DFT results

Q: What does vdW-DF2 give for ditantalum pentoxide (Ta<sub>2</sub>O<sub>5</sub>) [Pbam]?
A: The energy relative to the I4/mmm phase is -78.25 meV atom⁻¹.

Task: estimate the GGA-PBEsol result for InGaNSb [P3m1].
Answer: density of electronic states g(E) within roughly 0.2 eV on either side of the Fermi level 0.211 states/eV per atom

Q: What does GGA-PBEsol give for Fe<sub>2</sub>GaP [P2<sub>1</sub>]?
A: The formation energy is -0.40 eV per atom.

Q: What does LDA give for rutile tin(IV) oxide ((001)-plane biaxial strain: +1%) (remark: doubtful)?
A: The energy relative to the unstrained structure is 2.019 meV atom⁻¹.

Task: estimate the MACE-MPA-0 (machine-learned potential) result for Sr2MgReS6 [I4/m] (remark: doubtful: it relaxed to a cell whose proportions differ from the given one's by over 8%).
Answer: Voigt–Reuss–Hill shear modulus 20.84 GPa, E<sub>VRH</sub> 56.57 GPa and energy relative to the Fm-3m phase -84.44 meV atom⁻¹

Task: estimate the LDA result for YBiAl<sub>2</sub>O<sub>6</sub> [R32].
Answer: volume 10.1 Å^3/atom

Task: estimate the r²SCAN result for YAl<sub>2</sub>B<sub>3</sub>N<sub>6</sub> [P-6m2] (remark: doubtful: it includes the strain energy of another functional's geometry).
Answer: formation energy 0.28 eV per atom

Q: What does r²SCAN give for elemental sulfur (S) [P3<sub>1</sub>21]?
A: The Voigt–Reuss–Hill shear modulus is 6.43 GPa, the E<sub>VRH</sub> is 16.32 GPa, the stiffness matrix element C11 is 7.78 GPa, the stiffness matrix element C12 is 2.92 GPa and the stiffness matrix element C13 is 5.41 GPa.
When S (Fddd) is measured, the Young's modulus is 19.5 GPa. When S (orthorhombic, Fddd) is measured, the shear modulus is 5.3 GPa (single crystal, 298 K, isotropic aggregate value).

Q: What does GGA-PBEsol give for SrZrSi<sub>2</sub> [Amm2] ((001)-plane biaxial strain: +0.5%)?
A: The density of states at the Fermi energy is 0.526 states/eV per atom, the Fermi velocity averaged over the Fermi surface is 3.920 10⁵ m/s, the energy relative to the unstrained structure is 0.540 meV atom⁻¹ and the mean in-plane stress σ<sub>∥</sub> (positive = tensile) is 0.780 GPa.

Task: estimate the mBJ result for LuAgSe<sub>2</sub> [P2<sub>1</sub>2<sub>1</sub>2<sub>1</sub>].
Answer: calculated minimum direct band gap 2.022 eV

Task: estimate the SCAN result for Sn<sub>3</sub>Ge<sub>3</sub>Si<sub>4</sub> [Imm2].
Answer: calculated band gap 0.00 eV

Task: estimate the GGA-PBE result for PdAuSn8 [C222].
Answer: wavenumber of the lowest-lying optical phonon at the Brillouin zone centre (negative if imaginary) 35.01 cm⁻¹

Q: What does GGA-PBE give for CoRuGeSi [P2<sub>1</sub>]?
A: The ⟨d<sub>NN</sub>⟩ (Ru site, 13-fold coordination) is 2.704 Å.

Q: What does GGA-PBE give for Fe<sub>2</sub>Ni [P-3m1] ((0001)-plane biaxial strain: -2%)?
A: The Fermi velocity averaged over the Fermi surface is 2.994 10⁵ m/s, the maximum site-projected spin moment is 2.447 μ_B, the energy relative to the unstrained structure is 10.97 meV atom⁻¹ and the mean in-plane stress σ<sub>∥</sub> (positive = tensile) is -8.257 GPa.

Task: estimate the GGA-PBE result for Ca<sub>2</sub>PbF<sub>6</sub> [P-3m1] ((11-20)-plane biaxial strain: -0.5%).
Answer: volume 15.2 Å^3/atom

Q: What does LDA give for zinc blende ZnS [F-43m] (-2% biaxial strain in the (001) plane)?
A: The density is 4.408 g/cm³, the average nearest-neighbour interatomic distance is 2.285 Å, the minimum first-shell distance around S is 2.285 Å, the longest S–neighbour distance in the first coordination sphere is 2.285 Å and the out-of-plane strain normal to (001) is 2.409 %.
When unstrained ZnS (cubic, F-43m) is measured, the density is 4.088 g/cm³ (single crystal, 298 K).